crystal	space group	method	result
tetragonal CoPtRu2Al4 intermetallic	P4mm, tetragonal	SevenNet-0 (machine-learned potential)	elastic stiffness coefficient c44 62.09 GPa; νH 0.370; polycrystalline longitudinal sound velocity 5.554 km s⁻¹; transverse acoustic velocity vT in polycrystalline form 2.522 km s⁻¹; θD from the mean sound velocity 357.4 K
In3AlNP3	P3m1	r2SCAN meta-GGA	elastic stiffness coefficient c44 31.87 GPa; νH 0.300; Vickers hardness predicted by an empirical model 5.727 GPa; polycrystalline longitudinal sound velocity 5.392 km s⁻¹; transverse acoustic velocity vT in polycrystalline form 2.880 km s⁻¹; θD from the mean sound velocity 343.3 K
tetragonal lanthanum palladium arsenide LaPd6As	P4/mmm, tetragonal	MACE-MPA-0 (machine-learned potential)	elastic stiffness coefficient c44 43.51 GPa; νH 0.392; polycrystalline longitudinal sound velocity 4.098 km s⁻¹; transverse acoustic velocity vT in polycrystalline form 1.724 km s⁻¹; θD from the mean sound velocity 224.6 K
tetragonal Ge3SeTe2	I4/mmm, tetragonal	SevenNet-0 (machine-learned potential)	elastic stiffness coefficient c44 12.50 GPa; νH 0.270; polycrystalline longitudinal sound velocity 4.061 km s⁻¹; transverse acoustic velocity vT in polycrystalline form 2.281 km s⁻¹; θD from the mean sound velocity 255.5 K